DFT results

According to MACE-MPA-0 (machine-learned potential), Ni2AlB2 (space group Cmmm, orthorhombic) has a bulk modulus B_0 of 189 GPa.